DFT results

r2SCAN+rVV10 predicts that WS2 (Pa-3) (at 3 GPa) (remark: doubtful: it includes the strain energy of another functional's geometry) has a relative enthalpy ΔH vs. the R3m polymorph of 679.8 meV/atom.
DFT (PBE) gives cubic BF4InSe (#216) a volume per atom of 14 Å³ per atom.
DFT (PBE) predicts that AgCu7O4 (R-3m) (-4.5% uniaxial strain along [1-100], other dimensions held) has a mean nearest-neighbor separation of 1.862 angstrom, a minimum distance from O to its nearest neighbors of 1.809 angstrom and a d_max from O to its first coordination shell of 1.878 angstrom.
HSE06 hybrid DFT predicts that orthorhombic FeO4S (#63) has a net magnetic moment μ of 0.7 μB per atom.